PET-MAD-S 1.6+D3(BJ) (machine-learned potential) gives Ga3BAs4 (space group P-4m2) a lowest zone-center optical phonon frequency (negative if imaginary) of 75.61 cm^-1.

HSE12 predicts that A15 Ta3Au (space group Pm-3n) has a lowest zone-center optical phonon frequency (negative if imaginary) of 80.26 cm^-1.

DFT-HSE06 gives AgSn2Te3 (space group Immm) (+1% axial strain in the [010] direction) a lowest zone-center optical phonon frequency (negative if imaginary) of 27.93 cm^-1.

HSE06+D3 gives thiophosphoryl fluoride (space group Pmn21) (under 1 GPa pressure) a lowest zone-center optical phonon frequency (negative if imaginary) of 43.78 cm^-1.